Calculated properties

| crystal | space group | case | theory | remark | result |
|---|---|---|---|---|---|
| Rb4SeTe | R-3m | -3.6% biaxial strain in the (11-20) plane, other dimensions held | DFT-r2SCAN | - | energy relative to the unstrained cell 13.12 meV/atom; mean in-plane stress, positive in tension -1.320 GPa |
| ordered Sr2AuAs0.5P0.5 | P2/m | - | DFT-r2SCAN | doubtful | electron effective mass 0.26 m_e |